Calculated properties

Compound, Symmetry, System, expt., Method, Remark, Result
ScTiN₂, "R3̄m, #166", -, -, r2SCAN+rVV10, -, shear modulus of elasticity 196 GPa; tensile modulus 470 GPa
MnPd₆Bi, "P4/mmm, #123", -, -, r2SCAN+rVV10, -, crystallographic density Dx 11.86 g/cm³; formation energy with respect to competing phases 1 meV per atom; energy of cohesion 4.40 eV atom⁻¹; Fermi-level density of states 0.56 per eV per atom
(100) α-molybdenum digermanide surface, -, -, -, r2SCAN meta-GGA, -, surface energy σ 1.92 J/m2
Ag₂ZnSnS₄ (AZTS), "Pc, #7", -, "Ag2ZnSnS4 (pirquitasite, I-4): density = 4.822 g/cm³ (calculated from X-ray cell, X-ray diffraction)", HSE06 hybrid DFT, -, "calculated smallest direct band-gap energy Eg,dir 1.82 eV; calculated Eg (with SOC) 1.82 eV; crystallographic density Dx 4.69 g/cm³; formation energy with respect to competing phases -18 meV per atom"
CaFe₂I₈, "C2/m, #12", -, -, HSE06 hybrid DFT, -, calculated band-gap energy 2.35 eV
CaZrN₂, "R3̄m, #166", -, -, r2SCAN+rVV10, -, shear modulus of elasticity 136 GPa; tensile modulus 326 GPa
MnCr₂O₄ (manganese(II) chromite), "Fd3̄m, #227", (100)-oriented surface, -, r2SCAN+U+rVV10, may be polar, surface energy σ 2.21 J/m2
Pd₄Cu₅Al, "P4/mmm, #123", -, -, r2SCAN meta-GGA, -, crystallographic density Dx 9.83 g/cm³; formation energy with respect to competing phases 30 meV per atom; energy of cohesion 4.26 eV atom⁻¹; Fermi-level density of states 0.27 per eV per atom
Ca₃MgPt₈, "R3̄m, #166", -, -, r2SCAN meta-GGA, -, crystallographic density Dx 12.73 g/cm³; formation energy with respect to competing phases 142 meV per atom; energy of cohesion 5.25 eV atom⁻¹; Fermi-level density of states 0.76 per eV per atom
Sm₃AgN, "Imma, #74", "neutral vacancy on the nitrogen sublattice, N-rich", -, r2SCAN meta-GGA, -, formation enthalpy 3.84 eV
SrLa₂Fe₆Si₆, "I4/mmm, #139", -, -, r2SCAN meta-GGA, -, largest local moment 2.44 Bohr magnetons; magnetic polarization J 0.00 T; absolute value of the spin polarization at EF 0.00 %; energetic preference for ferromagnetism over the lowest-lying alternative ordering -17 meV per magnetic atom
SrAg2Au4, I4/mmm, -, -, r2SCAN meta-GGA, -, shear modulus of elasticity 25 GPa; tensile modulus 68 GPa
Ca5Rh14B10, Fmmm, (115) surface, -, the study of adsorption in HSE06+D4 (starting from r2SCAN's structures), -, ΔE_ads(CO) at the HSE06-D4 level -2.168 eV
ZrW2, Fd-3m, -, -, r2SCAN meta-GGA, -, r²SCAN ΔE_ads(F) -2.684 eV
Ca₂HfF₈, "C2/m, #12", -, -, r2SCAN+rVV10, -, atomic volume 13.8 Å³ per atom
(211) α-elemental tin surface, -, -, "Sn (phase not stated): work function = 4.42 eV (relatively uncertain value, contact potential difference)", r2SCAN+rVV10, -, vacuum work function 4.11 eV
Y2TiN3, P-3m1, -, -, r2SCAN meta-GGA, -, crystallographic density Dx 5.85 g/cm³; formation energy with respect to competing phases 120 meV per atom; energy of cohesion 6.38 eV atom⁻¹; Fermi-level density of states 0.25 per eV per atom
(001) La₅Si₃ surface, "C2/m, #12", -, -, r2SCAN meta-GGA, -, surface energy σ 0.88 J/m2
LaAgZnAs₂, "P3m1, #156", -, -, r2SCAN+rVV10, -, crystallographic density Dx 6.82 g/cm³; formation energy with respect to competing phases 29 meV per atom; energy of cohesion 3.85 eV atom⁻¹
SmThN₂, "R3̄m, #166", -, -, r2SCAN meta-GGA, 4f moments left out, net magnetic moment μ 0.00 μB per atom
Cs₁₀BiAsS₈Cl₄, "Imm2, #44", -, -, HSEsol, -, E_f -1.29 eV atom⁻¹
(112̄1) Sc₂Fe₃Al surface, "P6₃/mmc, #194", -, -, r2SCAN meta-GGA, -, surface energy σ 1.98 J/m2
(C₆H₁₃N₂)(H₂AsO₄)·H₂O, "P1̄, #2", -, -, r2SCAN+rVV10, -, ε_STH − ε_VBM 2.68 eV; self-trapped hole (STH) binding energy 1.252 eV
SrTe₃O₈, "P4₂/m, #84", antimony at the tellurium position, -, "the study of a defect (r2SCAN, against HSE06's band edges, with one trapped carrier's self-interaction removed)", -, ΔEf of the defect at midgap under optimal growth conditions for its formation 0.46 eV
ZnBe₃₁O₃₂, "Fmm2, #42", -, -, r2SCAN meta-GGA, -, atomic volume 7.2 Å³ per atom
CsCu₂VSe₄, "Ama2, #40", -, -, r2SCAN+rVV10, -, net magnetic moment μ 0.00 μB per atom
TaPt₆Al, "P4/mmm, #123", -, -, r2SCAN meta-GGA, -, crystallographic density Dx 18.80 g/cm³; formation energy with respect to competing phases 1 meV per atom; energy of cohesion 6.47 eV atom⁻¹; Fermi-level density of states 0.16 per eV per atom
MgMo₂O₄, "Pnma, #62", -, -, r2SCAN+U, -, bulk elastic modulus 164 GPa
Na4BaTi2Si10B2O30, P-1, -, -, r2SCAN meta-GGA, -, atomic volume 12.1 Å³ per atom
Fe₅Sn₂B, "I4/mcm, #140", -, -, r2SCAN meta-GGA, -, largest local moment 2.59 Bohr magnetons; magnetic polarization J 1.32 T; absolute value of the spin polarization at EF 46 %; energetic preference for ferromagnetism over the lowest-lying alternative ordering 15 meV per magnetic atom
C15 YIr₂, "Fd3̄m, #227", -, -, r2SCAN meta-GGA, -, shear modulus of elasticity 91 GPa; tensile modulus 240 GPa
NaAlW2O8, P2/c, "neutral Al vacancy, Al-rich", -, r2SCAN+U, -, formation enthalpy 11.95 eV